Simulation summary

Rb2Li4PSb [Pmm2, No. 25] was studied in PBEsol+D4, where its energy of formation equals -0.51 eV/atom. NbTaAl6 [C2/m, No. 12] was studied in PBEsol, where its energy of formation equals -0.38 eV/atom. Within LDA, CaIn2O4 [Fd-3m] (remark: doubtful: it includes the strain energy of another functional's geometry) is found to have an energy of formation of -2.30 eV/atom. CsAgSiC [Ama2] was studied in PBEsol, where its energy of formation equals 0.74 eV/atom.